Calculated properties

1. InAl3N3P [Pm], -0.75% biaxial strain in the (001) plane: r2SCAN unit-cell edge length a 5.539 Å, lattice parameter b 3.340 Å, lattice parameter c 5.870 Å, mass per unit volume 4.109 g cm⁻³, nearest-neighbor distance averaged over all atoms 1.963 Å, smallest first-neighbour distance of phosphorus 2.250 Å
2. Hf4V3MoGa4 [I-42m, no. 121]: r2SCAN D(E) averaged from about 0.4 eV below to about 0.4 eV above E_F 0.698 states/eV per atom, highest Γ-point phonon frequency of the simulation cell 281.9 cm^-1, mixing energy relative to HfVGa and HfMoGa in the P4/nmm structure -14.45 meV atom⁻¹
3. Tl2SnTe [I-42d]: SevenNet-0 (machine-learned potential) single-crystal elastic constant C44 4.90 GPa, ν_VRH 0.440, polycrystalline longitudinal sound velocity 2.406 km s⁻¹, isotropic aggregate V_S 0.787 km s⁻¹, Θ_D (elastic) 78.02 K
4. ZrSn2C3 [Imm2]: HSE06 theoretical smallest direct gap 1.989 eV